Within r2SCAN on r2SCAN+rVV10 geometries, a surface Ti atom (bonded to 5 O, and to Cl of the adsorbate; 0.7 Å below the adsorbate-free surface's top heavy atom; one of 2 alike) beside intact adsorbed AlCl3 on bare anatase TiO2(101) (coverage 0.86 per nm²) is found to have a Bader charge of Ti (ground state) of 2.28 e and a Bader charge of Ti (with the core hole, counting its charge) of 2.07 e.